First-principles data

With r2SCAN+rVV10//rev-vdW-DF2, we obtain for Mo(PF3)2 adsorbed on Mo/N-terminated β-Mo2N(001) (remark: the same calculation in rev-vdW-DF2 missed its lab check; some starts fell apart, so it may be short-lived) a formation energy (against Mo(s), HF(g), PH3(g) and H2(g)) of -5.13 eV.
With optB88-vdW//rev-vdW-DF2, we obtain for Mo(321) with adsorbed Al(CH$_{3}$)F$_{2}$ (remark: the same calculation in rev-vdW-DF2 missed its lab check) an adsorption energy (negative if bound) of -2.41 eV and a formation energy (against Al(s), CH4(g), HF(g) and H2(g)) of -4.75 eV.
Calculations on KNb4O5F [P4/mmm] (r2SCAN structure) with HSE06 + Boltzmann transport with a constant mean free path (remark: the same calculation in r2SCAN missed its lab check; so anisotropic that a polycrystal's value can lie far from the mean) yield an apparent carrier density from the size of the mean Hall coefficient at 295 K of 2.42 ×10²² cm⁻³ and a Hall mobility at 295 K per nm of mean free path of 0.647 cm²/(V s).
Calculations on a Ga atom (bonded to 4 O; 2.19 Å from the defect) at an O vacancy (charge +2; the missing O was bonded to 1 Ga and 2 Zn; nearest metals Zn at 1.9 Å, Zn at 2.0 Å, Ga at 2.2 Å, Zn at 3.3 Å and Ga at 3.5 Å) in low-density amorphous InGaZnO$_{4}$ (5.24 g/cm³) with r2SCAN (remark: not checked against measurements; a learned potential made the glass; without the cell's charged background, about 0.2 eV higher per unit of positive charge; with the core hole its sign may differ) yield an initial-state Ga 1s binding-energy shift (relative to its element's mean in the defect-free film) of -0.16 eV and an initial-state Ga 1s binding-energy shift (relative to the same atom without the defect) of 0.58 eV.